Computed values

crystal  symmetry  case  theory  remark  ΔHf [eV atom⁻¹]
SnPb3Se2Te2  C2/m  -  PBEsol  -  -0.41
Sr2Hf2Pb2Bi  Cc  -  rev-vdW-DF2  doubtful: it includes the strain energy of another functional's geometry  -0.22
Hf2ZrNb2N5  R3m  -  PBE  doubtful: it includes the strain energy of another functional's geometry  -1.44
Ti5WC3  Cm  -  PET-MAD-S 1.6 (machine-learned potential)  -  -0.71
Sc4Ir7Co  C2/m  -  RPBE  doubtful: it includes the strain energy of another functional's geometry  -0.69
In2GaP3  Cm  Cm order  r2SCAN  doubtful: it includes the strain energy of another functional's geometry  -0.39
ReFeCoNi  Pmmm  -  SevenNet-0 (machine-learned potential)  not the ground state  -0.01
ilmenite NaSbO3  R-3  -  PBE  -  -1.57